Simulation summary

At the PBEsol level, Hg$_{7}$S$_{2}$Se$_{3}$Te$_{2}$ in R3m, no. 160 shows a lowest zone-center optical phonon frequency (negative if imaginary) of 12.84 cm^-1, a mean phonon thermal conductivity κ$_{ph}$ at a temperature of 300 K of 0.525 W m⁻¹ K⁻¹, a 300 K lattice thermal conductivity (LTC) transverse to the c axis of 0.512 W m⁻¹ K⁻¹ and a mean phonon thermal conductivity κ$_{ph}$ at 300 K, excluding phonon-isotope scattering of 0.526 W m⁻¹ K⁻¹.

At the PET-OMat-S (machine-learned potential) level, GaAl2AsBi2 in P3m1 shows a lowest zone-center optical phonon frequency (negative if imaginary) of 23.03 cm^-1, a mean phonon thermal conductivity κ$_{ph}$ at a temperature of 300 K of 4.737 W m⁻¹ K⁻¹, a 300 K lattice thermal conductivity (LTC) transverse to the c axis of 5.470 W m⁻¹ K⁻¹, a lattice thermal conductivity κ$_{L}$ along c at 300 K of 3.271 W m⁻¹ K⁻¹ and a mean phonon thermal conductivity κ$_{ph}$ at 300 K, excluding phonon-isotope scattering of 4.747 W m⁻¹ K⁻¹.

According to PBEsol, PtBa$_{4}$P in P2/m, no. 10 (+1% biaxial strain in the (010) plane, other dimensions held) has a lowest zone-center optical phonon frequency (negative if imaginary) of 44.89 cm^-1.

According to MACE-MPA-0+D3(BJ) (machine-learned potential), Sn$_{3}$GeS$_{2}$Se$_{6}$ in P3m1, no. 156 (-1.6% biaxial strain in the (0001) plane) has a lowest zone-center optical phonon frequency (negative if imaginary) of 15.64 cm^-1.

According to r2SCAN, SnCu$_{4}$GeS$_{6}$ in Cm, no. 8 (+3% biaxial strain in the (100) plane, other dimensions held) has a lowest zone-center optical phonon frequency (negative if imaginary) of 56.65 cm^-1.

According to r2SCAN, TiAg$_{3}$F$_{7}$ in R3m, no. 160 (+2% uniaxial strain along [11-20]) has a lowest zone-center optical phonon frequency (negative if imaginary) of 61.23 cm^-1, a mean high-frequency relative permittivity of 3.438 and a directionally averaged long-wavelength refractive index of 1.854.

At the PBEsol level, LaAg2InO4 in P-3m1 shows a lowest zone-center optical phonon frequency (negative if imaginary) of 24.73 cm^-1.

At the SevenNet-l3i5 (machine-learned potential) level, Rb2NiBr5 in I4mm shows a lowest zone-center optical phonon frequency (negative if imaginary) of 31.67 cm^-1.

At the r2SCAN level, AgBiO2 in P21/m shows a lowest zone-center optical phonon frequency (negative if imaginary) of 56.60 cm^-1, a mean high-frequency relative permittivity of 5.716 and a directionally averaged long-wavelength refractive index of 2.391.

At the PBEsol level, HfW2TiSi4 in Pm shows a lowest zone-center optical phonon frequency (negative if imaginary) of 108.3 cm^-1.

At the PBEsol level, Al$_{3}$InSb$_{2}$As$_{2}$ in Amm2, no. 38 shows a lowest zone-center optical phonon frequency (negative if imaginary) of 35.76 cm^-1.

According to MACE-MPA-0 (machine-learned potential), Au$_{4}$V in I4/mmm, no. 139 (+3% biaxial strain in the (001) plane) has a lowest zone-center optical phonon frequency (negative if imaginary) of 46.45 cm^-1.

At the PBEsol level, SrGeNb$_{2}$O$_{8}$ in C2/m, no. 12 shows a lowest zone-center optical phonon frequency (negative if imaginary) of 62.83 cm^-1, a mean high-frequency relative permittivity of 3.593 and a directionally averaged long-wavelength refractive index of 1.896.

According to PBEsol, La$_{6}$As$_{2}$Se$_{3}$S in C2, no. 5 (on the lattice of La6P2Se3S) has a lowest zone-center optical phonon frequency (negative if imaginary) of 78.53 cm^-1.

At the HSEsol level, Nb$_{2}$TaSi$_{2}$C$_{5}$ in P3m1, no. 156 shows a lowest zone-center optical phonon frequency (negative if imaginary) of 69.57 cm^-1.

At the rVV10 level, ordered SnS$_{1.5}$Te$_{0.5}$ in P-3m1, no. 164 (-0.5% biaxial strain in the (0001) plane) shows a lowest zone-center optical phonon frequency (negative if imaginary) of 54.38 cm^-1.